Simulation summary

Ir4Rh in R-3m | PET-OMat-S (machine-learned potential) | cell volume per atom 14.4 A^3/atom
SrGeF6 in R-3m | r2SCAN | cell volume per atom 12.4 A^3/atom
ZrSnSe$_4$ in P$\bar{1}$ | HSE06+D3(BJ) | cell volume per atom 24.8 A^3/atom
Cs$_2$MgZnTl$_2$F$_8$ in Amm2 | LDA | cell volume per atom 16.2 A^3/atom